First-principles data

B1 Rh2 (Pnma), (010) facet, 3.8 Å thin film; GGA-PBEsol; surface energy 2.15 J/m2
S8 Sn2 Ti1 V1 (C2/m), neutral interstitial Ti (Ti_i), 24-atom cell, chemical potentials of the pure elements; r²SCAN; formation energy -3.62 eV
Hf1 O2 (C2/m), (010) facet, 11.8 Å thin film; LDA (remark: doubtful: it includes the strain energy of another functional's geometry); surface energy 1.84 J/m2
Ge1 Mn3 (P63/mmc), (0001) facet, 8.2 Å thin film; r²SCAN (remark: doubtful: it includes the strain energy of another functional's geometry); surface energy 1.57 J/m2